DFT results

[PBEsol] coincidence interface of B20 CoSi(001) with Ti(0001), 6:15 lattice match, 0° rotation, strains of 3.4% and -0.5% in Ti (remark: the same calculation in r2SCAN missed its lab check; an idealized interface; the partner is strained, as a thick film wouldn't be; the partner has distorted; the interface was relaxed in a higher electronic state; its electronic or magnetic state is unsure): work of adhesion = 4.31 J/m²
[PBEsol (partly with r²SCAN force constants) + T-matrix] 3C-SiC (space group F-43m, No. 216), Mo dopant on a Si site, neutral charge state, spin magnetic moment 2 μ_B (remark: not checked against measurements; leaves out scattering by the defect's spin or reorientation; from a small supercell, whose images affect the defect strongly): resonant phonon-scattering frequency = 3.9 THz
[HSE06] O vacancy near the interface of SiO₂ on polar GaN surfaces, 1.2 Å into amorphous SiO₂ from interface 1 (Ga face, (0001), of GaN), site bonded to 1 Ga + 1 Si (remark: one site in one model; this method missed its lab check): effective correlation energy U (charge +1) = -0.58 eV
[r2SCAN] amorphous phase of In-Ga-Zn-O with 2:3:1 cation stoichiometry, O atom (bonded to 2 In and 1 Ga; 3.19 Å from the defect) at an O vacancy holding one H (charge -1; as H on metal; the missing O was bonded to 2 In, 1 Ga and 1 Zn; nearest metals In at 1.5 Å, In at 1.8 Å, In at 2.6 Å, In at 2.8 Å and Ga at 3.4 Å) (remark: such values missed their lab check; a learned potential made the glass; metals trap two of the electrons, and in HSE06 such forms are almost never as stable as charge +1): quadrupole coupling C_Q of ¹⁷O = 5.89 MHz, field-gradient asymmetry η = 0.40
[HSE06 on r²SCAN geometries] amorphous phase of In-Ga-Zn-O with 2:1:2 cation stoichiometry, O atom (bonded to 4 In at 2.10 to 2.28 Å), melt-quench model no. 2, without defects (remark: such values missed their lab check; a learned potential made the glass): quadrupole coupling C_Q of ¹⁷O = -1.00 MHz
[transition-state theory on ωB97M(2)//PBE0-D3(BJ)] gas-phase reaction Mo(thd)3 + H2 → MoH(thd)2 + Hthd, thd: 2,2,6,6-tetramethyl-3,5-heptanedionato (remark: not checked against measurements; the saddle lies below the separated products; oxidative addition wasn't searched): log10 of the rate per molecule in s⁻¹ under 100 Pa of the co-reactant (200 °C) = -12.3, log10 of the rate per molecule in s⁻¹ under 100 Pa of the co-reactant (300 °C) = -9.4, log10 of the rate per molecule in s⁻¹ under 100 Pa of the co-reactant (400 °C) = -7.4
[ωB97M-V//ωB97X-D3(BJ)] gas-phase dissociative electron attachment e⁻ + Hf(NHMe)(OMe)3 → Hf(NHMe)(OMe)2 + OCH3⁻ (remark: not checked against measurements): thermochemical threshold energy at 0 K = 3.64 eV
[r²SCAN+rVV10] (101)-oriented SiO₂ in the alpha-cristobalite phase with 4.9 surface F atoms per nm², etch step (*O)3SiF + ClF3(g) → (*O)2SiF2 + *OClF2 (ClF3 breaking the Si-O back bond), computational cell spanning 1.63 nm² in the surface plane (remark: so low a frequency is only rough): lower bound on the transition state's imaginary frequency = 42 cm-1